Simulation summary

When an O atom (bonded to 2 In and 1 Zn; 2.89 Å from the defect) at an O vacancy (charge +2; the missing O was bonded to 1 In, 1 Ga and 2 Zn; nearest metals Zn at 1.9 Å, Ga at 2.1 Å, Zn at 2.5 Å, In at 3.0 Å and Ga at 3.1 Å) in InGaZnO4 with an amorphous structure is calculated with r2SCAN (remark: not checked against measurements; a learned potential made the glass; without the cell's charged background, about 0.2 eV higher per unit of positive charge; with the core hole its sign may differ), the initial-state oxygen 1s core-electron binding energy minus its mean value in the film without defects is -0.79 eV and the O 1s BE shift (initial state only, same atom, defective minus pristine) is 0.27 eV.